According to DFT (r2SCAN), YScZn (P63/mmc) has a formation energy of -0.24 eV per atom.

According to r2SCAN+rVV10, GaHCl2 (C2/c) has a bulk over shear modulus of 2.07, a longitudinal sound speed of 2.39 km/s, a transverse sound speed of 1.30 km/s, a mean sound speed of 1.45 km/s, a Debye temperature of 155 K and a minimum lattice thermal conductivity of 0.36 W/(m K).

At the r2SCAN shifted to the HSE06 gap level, Ga7S10 (R32) shows an onset of direct absorption at 1 per μm of 3.51 eV, a calculated onset above band gap of 0.12 eV, an onset of direct absorption at 10 per μm of 4.25 eV, a direct absorption at 589 nm of 0.00 per μm and an efficiency of an ideal solar cell 0.5 μm thick by direct absorption of 1.2 %.

According to r2SCAN+rVV10, Ba2GaAsTe5 (Cmc21) has an electron density of states mass of 0.27 m_e, an effective density of conduction states at 300 K of 3.6e+18 per cm³, a distance to the next conduction band of 0.19 eV, a hole mass of 0.54 m_e, a hole density of states mass of 1.7 m_e and an effective density of valence states at 300 K of 5.7e+19 per cm³.

At the DFT (r2SCAN) level, TiNi9As2 (P4/mmm) shows a formation energy of -0.23 eV per atom.

According to DFT (r2SCAN), La3Pt3In8 (C2/m) has a states at the Fermi level of 0.40 per eV per atom.

At the DFT (r2SCAN) level, ErFe4B (P6/mmm) shows a shear modulus of 91.8 GPa, a Young's modulus of 231 GPa, a Poisson ratio of 0.26, a density of 8.62 g/cm³, a hydrostatic bulk modulus of 157 GPa and a universal anisotropy index of 0.02.

According to DFT (r2SCAN), PdAg2Au3 (P21/m) has a states at Fermi level with spin-orbit coupling of 0.29 per eV per atom.

At the DFT (r2SCAN) level, BaAlNbO5 (C2/c) shows a volume of 14.1 Å³ per atom.

According to DFT (r2SCAN), Sc2Pd2Sn (R-3m) has a mean Bader basin volume (Sc) of 11.6 Å³, a mean Bader basin volume (Pd) of 22.2 Å³ and a mean Bader basin volume (Sn) of 24.0 Å³.

At the DFT (r2SCAN) level, CrFeRuGe (F-43m) shows a volume of 12.5 Å³ per atom.

According to DFT (r2SCAN), CsCl-type NdHg has a net moment without 4f moments of 0.47 μB per formula unit, a magnetisation without 4f moments of 0.099 T and a spin polarisation at Fermi level percent without 4f moments of 48.

At the DFT (r2SCAN) level, Rh6AuGa5 (Cmmm) shows an interband ε2 (3 eV) of 14 and an interband ε2 (5 eV) of 5.4.

At the r2SCAN+rVV10 level, GdYBr3 (C2/m) shows an electron density of states mass of 3.2 m_e, an effective density of conduction states at 300 K of 1.4e+20 per cm³, a distance to the next conduction band of its spin of 0.00 eV, a hole mass of 4.2 m_e, a hole density of states mass of 6.4 m_e and an effective density of valence states at 300 K of 4.1e+20 per cm³.

At the r2SCAN+rVV10 level, BaIn2Te2S2 (Cccm) shows a gap slope with pressure of -28.1 meV/GPa, a calculated gap slope with log volume of 0.78 eV, a calculated least direct gap slope with log volume of -0.77 eV and a hydrostatic bulk modulus of 27.7 GPa.

At the r2SCAN+U level, Ac2NpO5 (C2/c) shows a volume of 17.8 Å³ per atom.